DFT results

HfZrO4 (R-3m)
functional: PBEsol
calculated smallest direct gap: 3.620 eV

orthorhombic Pb2SnS3 (Immm)
functional: WC
volume: 25 Å³ per atom

tetragonal AgZrGe (I4/mmm), +0.5% [110] uniaxial strain
functional: PET-MAD-S 1.6 (machine-learned potential)
volume: 18 Å³ per atom

orthorhombic CoSi2 (Cmce), in the CoGe2 lattice
functional: PBE
density of states within about 0.4 eV of the Fermi level: 0.431 states/eV per atom